DFT results

When La2Pt5Ga4 in Fmmm is calculated with r²SCAN, the Fermi-level density of states is 0.43 per eV per atom.